[r²SCAN+rVV10] hydroxylated (-111) surface of monoclinic HfO2 with 2.3 terminal and 2.3 bridging OH groups per nm², surface Hf atom (bonded to 7 O; 1.8 Å below the adsorbate-free surface's top heavy atom) beside reacted EtCOOH (split into C3H5O2 (on Hf) and H (on O)), θ = 0.76 nm⁻² (remark: other products may be lower): smallest bonded Hf–O distance = 2.05 Å, d_max(Hf–O) = 2.28 Å